Computed values

We ran DFT-r2SCAN on Cu$_{2}$Si$_{2}$AsP$_{3}$ (C2) and found that its absorption cross section per unit volume of a small sphere in water from 400 to 700 nm is 12 μm²/μm³ and its absorption cross section per unit volume of a small sphere in water from 700 to 1350 nm is 15 μm²/μm³. When Rh$_{2}$Zn$_{3}$ (P4/m) is calculated with DFT-r2SCAN, the absorption cross section per unit volume of a small sphere in water from 400 to 700 nm is 19 μm²/μm³ and the absorption cross section per unit volume of a small sphere in water from 700 to 1350 nm is 5.4 μm²/μm³. We ran DFT-r2SCAN on Sr$_{2}$AuGaN (P2$_{1}$/m) and found that its absorption cross section per unit volume of a small sphere in water from 400 to 700 nm is 25 μm²/μm³ and its absorption cross section per unit volume of a small sphere in water from 700 to 1350 nm is 11 μm²/μm³. We ran DFT-r2SCAN on LaPd$_{4}$Au (F$\bar{4}$3m) and found that its absorption cross section per unit volume of a small sphere in water from 400 to 700 nm is 14 μm²/μm³ and its absorption cross section per unit volume of a small sphere in water from 700 to 1350 nm is 6.0 μm²/μm³. When Tb$_{4}$RhIn (F$\bar{4}$3m) is calculated with DFT-r2SCAN, the absorption cross section per unit volume of a small sphere in water from 400 to 700 nm is 15 μm²/μm³ and the absorption cross section per unit volume of a small sphere in water from 700 to 1350 nm is 5.9 μm²/μm³. When Ba$_{4}$Hg$_{3}$In (I4/mmm) is calculated with DFT-r2SCAN, the absorption cross section per unit volume of a small sphere in water from 400 to 700 nm is 41 μm²/μm³ and the absorption cross section per unit volume of a small sphere in water from 700 to 1350 nm is 6.7 μm²/μm³. When Cu$_{9}$GaAl$_{2}$ (P4/mmm) is calculated with DFT-r2SCAN, the absorption cross section per unit volume of a small sphere in water from 400 to 700 nm is 24 μm²/μm³ and the absorption cross section per unit volume of a small sphere in water from 700 to 1350 nm is 1.0 μm²/μm³. We ran DFT-r2SCAN on YZnSi (I4$_{1}$md) and found that its absorption cross section per unit volume of a small sphere in water from 400 to 700 nm is 14 μm²/μm³ and its absorption cross section per unit volume of a small sphere in water from 700 to 1350 nm is 8.2 μm²/μm³. When Sc$_{3}$CSb (Cmcm) is calculated with DFT-r2SCAN, the absorption cross section per unit volume of a small sphere in water from 400 to 700 nm is 14 μm²/μm³ and the absorption cross section per unit volume of a small sphere in water from 700 to 1350 nm is 7.5 μm²/μm³. We ran DFT-r2SCAN on Pd$_{5}$InBi (P4/mmm) and found that its absorption cross section per unit volume of a small sphere in water from 400 to 700 nm is 18 μm²/μm³ and its absorption cross section per unit volume of a small sphere in water from 700 to 1350 nm is 3.2 μm²/μm³. We ran DFT-r2SCAN on Sc$_{6}$As$_{3}$PS$_{2}$ (C2/m) and found that its absorption cross section per unit volume of a small sphere in water from 400 to 700 nm is 12 μm²/μm³ and its absorption cross section per unit volume of a small sphere in water from 700 to 1350 nm is 13 μm²/μm³. When In$_{7}$Ga (Fm$\bar{3}$m) is calculated with DFT-r2SCAN, the absorption cross section per unit volume of a small sphere in water from 400 to 700 nm is 3.5 μm²/μm³ and the absorption cross section per unit volume of a small sphere in water from 700 to 1350 nm is 1.2 μm²/μm³. We ran r2SCAN+rVV10 on Y$_{4}$GePTe$_{2}$ (P2/m) and found that its absorption cross section per unit volume of a small sphere in water from 400 to 700 nm is 12 μm²/μm³ and its absorption cross section per unit volume of a small sphere in water from 700 to 1350 nm is 6.3 μm²/μm³. When CaNiRhAs$_{2}$ (I$\bar{4}$m2) is calculated with DFT-r2SCAN, the absorption cross section per unit volume of a small sphere in water from 400 to 700 nm is 22 μm²/μm³ and the absorption cross section per unit volume of a small sphere in water from 700 to 1350 nm is 7.6 μm²/μm³. When CaMg$_{9}$Au$_{3}$ (C2/m) is calculated with DFT-r2SCAN, the absorption cross section per unit volume of a small sphere in water from 400 to 700 nm is 18 μm²/μm³ and the absorption cross section per unit volume of a small sphere in water from 700 to 1350 nm is 2.7 μm²/μm³. We ran DFT-r2SCAN on ScZrRuPd (F$\bar{4}$3m) and found that its absorption cross section per unit volume of a small sphere in water from 400 to 700 nm is 17 μm²/μm³ and its absorption cross section per unit volume of a small sphere in water from 700 to 1350 nm is 5.5 μm²/μm³. When ScHfRuRh (F$\bar{4}$3m) is calculated with DFT-r2SCAN, the absorption cross section per unit volume of a small sphere in water from 400 to 700 nm is 16 μm²/μm³ and the absorption cross section per unit volume of a small sphere in water from 700 to 1350 nm is 4.9 μm²/μm³. When Ca$_{2}$Ir$_{3}$PtGe$_{4}$ (P$\bar{4}$m2) is calculated with DFT-r2SCAN, the absorption cross section per unit volume of a small sphere in water from 400 to 700 nm is 23 μm²/μm³ and the absorption cross section per unit volume of a small sphere in water from 700 to 1350 nm is 4.5 μm²/μm³. When ScFeBC (P4/nmm) is calculated with DFT-r2SCAN, the absorption cross section per unit volume of a small sphere in water from 400 to 700 nm is 16 μm²/μm³ and the absorption cross section per unit volume of a small sphere in water from 700 to 1350 nm is 7.6 μm²/μm³. We ran DFT-r2SCAN on Sr$_{4}$MgTi$_{3}$O$_{12}$ (Im$\bar{3}$m) and found that its absorption cross section per unit volume of a small sphere in water from 400 to 700 nm is 0.84 μm²/μm³ and its absorption cross section per unit volume of a small sphere in water from 700 to 1350 nm is 13 μm²/μm³. We ran DFT-r2SCAN on TiNiGe (Pnma) and found that its absorption cross section per unit volume of a small sphere in water from 400 to 700 nm is 15 μm²/μm³ and its absorption cross section per unit volume of a small sphere in water from 700 to 1350 nm is 4.2 μm²/μm³. When Cu$_{6}$Au$_{2}$Al (C2/m) is calculated with DFT-r2SCAN, the absorption cross section per unit volume of a small sphere in water from 400 to 700 nm is 24 μm²/μm³ and the absorption cross section per unit volume of a small sphere in water from 700 to 1350 nm is 2.1 μm²/μm³. We ran DFT-r2SCAN on LaPt$_{4}$CuGa$_{2}$ (R$\bar{3}$m) and found that its absorption cross section per unit volume of a small sphere in water from 400 to 700 nm is 19 μm²/μm³ and its absorption cross section per unit volume of a small sphere in water from 700 to 1350 nm is 3.9 μm²/μm³. When Ni$_{3}$Ga (Pm$\bar{3}$m) is calculated with DFT-r2SCAN, the absorption cross section per unit volume of a small sphere in water from 400 to 700 nm is 18 μm²/μm³ and the absorption cross section per unit volume of a small sphere in water from 700 to 1350 nm is 2.9 μm²/μm³. We ran DFT-r2SCAN on SrCu$_{2}$Au$_{3}$ (P6/mmm) and found that its absorption cross section per unit volume of a small sphere in water from 400 to 700 nm is 29 μm²/μm³ and its absorption cross section per unit volume of a small sphere in water from 700 to 1350 nm is 4.3 μm²/μm³. When Ag2Au5Al (Pbam) is calculated with DFT-r2SCAN, the absorption cross section per unit volume of a small sphere in water from 400 to 700 nm is 27 μm²/μm³ and the absorption cross section per unit volume of a small sphere in water from 700 to 1350 nm is 1.9 μm²/μm³. We ran DFT-r2SCAN on Mg$_{15}$In$_{4}$Ga (P4/mmm) and found that its absorption cross section per unit volume of a small sphere in water from 400 to 700 nm is 7.5 μm²/μm³ and its absorption cross section per unit volume of a small sphere in water from 700 to 1350 nm is 1.8 μm²/μm³. We ran DFT-r2SCAN on In$_{5}$Bi (Cmmm) and found that its absorption cross section per unit volume of a small sphere in water from 400 to 700 nm is 5.8 μm²/μm³ and its absorption cross section per unit volume of a small sphere in water from 700 to 1350 nm is 1.5 μm²/μm³. We ran DFT-r2SCAN on HfAu$_{3}$ (I4/mmm) and found that its absorption cross section per unit volume of a small sphere in water from 400 to 700 nm is 20 μm²/μm³ and its absorption cross section per unit volume of a small sphere in water from 700 to 1350 nm is 5.6 μm²/μm³. We ran DFT-r2SCAN on VWP2 (P-3m1) and found that its absorption cross section per unit volume of a small sphere in water from 400 to 700 nm is 12 μm²/μm³ and its absorption cross section per unit volume of a small sphere in water from 700 to 1350 nm is 4.1 μm²/μm³. We ran DFT-r2SCAN on Pd4CuAg3 (I4/mmm) and found that its absorption cross section per unit volume of a small sphere in water from 400 to 700 nm is 22 μm²/μm³ and its absorption cross section per unit volume of a small sphere in water from 700 to 1350 nm is 5.7 μm²/μm³. We ran DFT-r2SCAN on ScTl (P4/mmm) and found that its absorption cross section per unit volume of a small sphere in water from 400 to 700 nm is 15 μm²/μm³ and its absorption cross section per unit volume of a small sphere in water from 700 to 1350 nm is 6.6 μm²/μm³.